First-principles data

Within rVV10, Sb(Nb) in 1T-niobium disulfide (1 in 9) is found to have a substitution energy E_sub of 2.8 eV.
Within DFT-PBEsol, V(N)^0 (site 3 of 3) in Nb5MoC3N3 [P3m1] (48-atom cell, from the pure elements) is found to have a defect formation enthalpy ΔHf of 2.5 eV.
Within hybrid DFT (HSE06), Y6ZnGeN8 [P-42m] is found to have a calculated maximum gap around the Fermi energy of 1.531 eV and a calculated energy of the lowest unoccupied state relative to the highest occupied state of 1.531 eV.
Ba4Sn2Bi5 [P-1] was studied in hybrid DFT (HSE06), where its electronic density of states near the Fermi level (within about 0.4 eV) equals 0.395 states/eV per atom.